Crystal & System & Theory & Remark & Stable charge across the gap of InP [e] \\
\hline
interstitial H near the HfO₂–InP(001) interface (In-terminated InP) & 0.5 Å into the amorphous HfO2 from interface 2, the lower cation-terminated (001) face of InP against HfO2, bonded to 1 H at charge +1, bonded to 1 Hf + 1 In at charge -1 & DFT (r2SCAN) & one site in one model; shallow levels aren't counted; the defect moves or rebonds away from this site & 1 \\